Compound & Symmetry & Theory & Result \\
\hline
ZnO & P6_3mc & r2SCAN & average on-site force constant of Zn 176 N/m; average on-site force constant of O 205 N/m \\
SrVO3 & I4/mcm & r2SCAN+U & average on-site force constant of Sr 101 N/m; average on-site force constant of V 326 N/m; average on-site force constant of O 169 N/m \\
La2FeCrO6 & P21/c & r2SCAN+U & average on-site force constant of La 177 N/m; average on-site force constant of Fe 241 N/m; average on-site force constant of Cr 353 N/m; average on-site force constant of O 169 N/m \\
AgZnScF6 & P-31c & r2SCAN & average on-site force constant of Ag 49 N/m; average on-site force constant of Zn 176 N/m; average on-site force constant of Sc 311 N/m; average on-site force constant of F 104 N/m \\
Cs3SbO3 & P2_13 & r2SCAN+rVV10 & average on-site force constant of Cs 43 N/m; average on-site force constant of Sb 403 N/m; average on-site force constant of O 142 N/m \\
Ba2AgTeO6 & I4/m & r2SCAN & average on-site force constant of Ag 161 N/m; average on-site force constant of Ba 95 N/m; average on-site force constant of Te 621 N/m; average on-site force constant of O 158 N/m \\
Hf2FePtBi2 & I-42d & r2SCAN & average on-site force constant of Hf 171 N/m; average on-site force constant of Fe 172 N/m; average on-site force constant of Pt 182 N/m; average on-site force constant of Bi 180 N/m \\
RbLiO & Pnma & r2SCAN & average on-site force constant of Rb 41 N/m; average on-site force constant of Li 100 N/m; average on-site force constant of O 100 N/m \\
Cr3Pt & Pm-3n & r2SCAN & average on-site force constant of Cr 142 N/m; average on-site force constant of Pt 175 N/m \\
Sm3(BO3)S3 & P-1 & r2SCAN & average on-site force constant of Sm 159 N/m; average on-site force constant of B 614 N/m; average on-site force constant of O 306 N/m; average on-site force constant of S 111 N/m \\
GaBr2 & Pnna & r2SCAN+rVV10 & average on-site force constant of Ga 102 N/m; average on-site force constant of Br 71 N/m \\
antiperovskite Co3SnC & Pm-3m & r2SCAN & average on-site force constant of Co 140 N/m; average on-site force constant of Sn 150 N/m; average on-site force constant of C 275 N/m \\
HfCuSi2 & P4/nmm & r2SCAN & average on-site force constant of Hf 200 N/m; average on-site force constant of Cu 130 N/m; average on-site force constant of Si 149 N/m \\
Zr5GaSn3 & P63/mcm & r2SCAN & average on-site force constant of Zr 144 N/m; average on-site force constant of Ga 147 N/m; average on-site force constant of Sn 135 N/m \\
Gd11Y5O24 & C2 & r2SCAN & average on-site force constant of Gd 243 N/m; average on-site force constant of Y 225 N/m; average on-site force constant of O 153 N/m \\
RbGaSbH & P3m1 & r2SCAN+rVV10 & average on-site force constant of Rb 34 N/m; average on-site force constant of Ga 147 N/m; average on-site force constant of Sb 117 N/m; average on-site force constant of H 73 N/m \\
CuC2O2N2H10Cl2 & P-1 & r2SCAN+rVV10 & average on-site force constant of N 756 N/m; average on-site force constant of H 244 N/m; average on-site force constant of Cu 168 N/m; average on-site force constant of C 832 N/m; average on-site force constant of O 424 N/m; average on-site force constant of Cl 61 N/m \\
CuGaCl4 & P-42c & r2SCAN & average on-site force constant of Cu 44 N/m; average on-site force constant of Ga 227 N/m; average on-site force constant of Cl 95 N/m \\
D022 NbAl3 & I4/mmm & r2SCAN & average on-site force constant of Nb 258 N/m; average on-site force constant of Al 137 N/m \\
Sr8Fe2Ru2O13 & C2/m & r2SCAN+U & average on-site force constant of Sr 117 N/m; average on-site force constant of Fe 281 N/m; average on-site force constant of Ru 339 N/m; average on-site force constant of O 153 N/m \\
ordered Mg0.125Zn0.875Se & F-43m & r2SCAN & average on-site force constant of Mg 114 N/m; average on-site force constant of Zn 96 N/m; average on-site force constant of Se 136 N/m \\
Nd3Au3Sb4 & I-43d & r2SCAN+rVV10 & average on-site force constant of Nd 99 N/m; average on-site force constant of Au 104 N/m; average on-site force constant of Sb 109 N/m \\
Ag3SbSe2S2 & C2 & r2SCAN+rVV10 & average on-site force constant of Ag 52 N/m; average on-site force constant of Sb 226 N/m; average on-site force constant of Se 105 N/m; average on-site force constant of S 117 N/m \\
Mg2ZnF6 & Pnnm & r2SCAN & average on-site force constant of Mg 188 N/m; average on-site force constant of Zn 199 N/m; average on-site force constant of F 121 N/m \\
Ga2(SeO3)3 & P6_3/m & r2SCAN & average on-site force constant of Ga 272 N/m; average on-site force constant of Se 516 N/m; average on-site force constant of O 245 N/m \\
KSbO3 & Fd-3m & r2SCAN & average on-site force constant of K 64 N/m; average on-site force constant of Sb 551 N/m; average on-site force constant of O 222 N/m \\
KMn(CO3)F & P-6c2 & r2SCAN+U & average on-site force constant of K 44 N/m; average on-site force constant of Mn 157 N/m; average on-site force constant of C 902 N/m; average on-site force constant of O 392 N/m; average on-site force constant of F 68 N/m \\
Zr3Pd3Sb4 & I-43d & r2SCAN & average on-site force constant of Zr 94 N/m; average on-site force constant of Pd 156 N/m; average on-site force constant of Sb 141 N/m \\
Ca2Nb2O7 & P21 & r2SCAN & average on-site force constant of Ca 115 N/m; average on-site force constant of Nb 528 N/m; average on-site force constant of O 209 N/m \\
MoTeS & R3m & r2SCAN+rVV10 & average on-site force constant of Mo 315 N/m; average on-site force constant of Te 178 N/m; average on-site force constant of S 177 N/m \\
Ba10MnRu4O20 & I4/mmm & r2SCAN+U & average on-site force constant of Ba 109 N/m; average on-site force constant of Mn 283 N/m; average on-site force constant of Ru 395 N/m; average on-site force constant of O 119 N/m \\
Tb2Co(SO4)2(TeO3)2 & P-1 & r2SCAN+U & average on-site force constant of Tb 212 N/m; average on-site force constant of Co 191 N/m; average on-site force constant of Te 491 N/m; average on-site force constant of S 1232 N/m; average on-site force constant of O 303 N/m \\